Eliashberg theory (on r2SCAN's linear response, with PBEsol's spin-orbit correction) run on Li2PtGe3 in P63/mmc, no. 194, spin-orbit: if heavy finished: ξ_clean (r²SCAN, incl. spin-orbit coupling correction, if any) = 2064 nm, r2SCAN λ⟨ω²⟩ with spin-orbit correction where applied = 107 meV²
r2SCAN run on Hf5NbN6 in C2/m, no. 12 finished: volume per atom = 11.5 Å3/atom